According to transition-state theory on optB88-vdW//r²SCAN+rVV10 (no better than guessing on published processes), the initial uptake of (cyclopentadienyl)tris(dimethylamido)hafnium after the inhibitor 2,2,6,6-tetramethyl-3,5-heptanedione (enol) (100 Pa; a layer with a one-molecule gap in each cell wherever it stays) on clean Ru(0001) surface versus an a-HfO₂ surface with 6.7 OH groups per nm² (precursor pressure at the surface 10 Pa) (remark: r2SCAN+rVV10 missed its lab check on sticking probabilities; first steps on ideal surfaces, not a film's selectivity; one patch of a glass that a learned potential made; this approach missed its lab check on selectivity; uptake on Ru(0001) is rough) has a log10 of the Ru(0001)/HfO₂ uptake rate ratio at 150 °C of 0.0 and a log10 of the Ru(0001)/HfO₂ uptake rate ratio at 250 °C of 0.0.